DFT results

Compound & Space group & System & Theory & Calculated band gap [eV] \\
\hline
PdNb2S6 & C2/m & sheet, 2 layers & r2SCAN & 0.00 \\
HfZrO4 & Pmmn & - & WC & 4.20 \\